DFT results

the reaction Ru(chd)(CO)3* + O* → Ru(CO)3* + cyclo[CH(O)CH2CH2CHCHCH]* on Ru(0001) precovered with 5.0 O per nm² (1.59 nm² cell, chd: 1,3-cyclohexadiene) was studied in RPBE//rev-vdW-DF2 (remark: the layer rearranges into a higher form than its reference, and a lower one may exist; only an estimate, as no saddle converged; the clean surface's cell may differ in width; the clean surface's value is doubtful), where its transition-state energy relative to that on the clean surface, both referenced to the gas phase equals 2.30 eV.

Within RPBE//rev-vdW-DF2, the reaction N2H4* → NH2NH* + H* on Mo(110) precovered with 1.1 PhEt per nm² (1.75 nm² cell, PhEt: ethylbenzene) (remark: the clean surface's cell may differ in width) is found to have a transition-state energy relative to that on the clean surface, both referenced to the gas phase of 0.12 eV.

Within r2SCAN+rVV10//rev-vdW-DF2, the reaction Rh(C2H4)2(Cp)* + O* → Rh(cyclo[CCHCHCHCH])(C2H4)2* + OH* on Rh(111) precovered with 10.2 O per nm² (1.57 nm² cell) (remark: the same calculation in rev-vdW-DF2 missed its lab check on clean surfaces' barriers; the slab's lower magnetic state isn't used; it binds differently on the clean surface; the clean surface's cell may differ in width) is found to have a transition-state energy relative to that on the clean surface, both referenced to the gas phase of 1.11 eV.

the Ir(111) surface step N₂H₄(a) → NH₂NH(a) + H(a) (1.9 MeCp/nm² preadsorbed) (lateral cell area: 1.61 nm²) was studied in r2SCAN+rVV10//rev-vdW-DF2 (remark: the same calculation in rev-vdW-DF2 missed its lab check on clean surfaces' barriers; the clean surface's cell may differ in width), where its transition-state energy relative to that on the clean surface, both referenced to the gas phase equals 0.56 eV.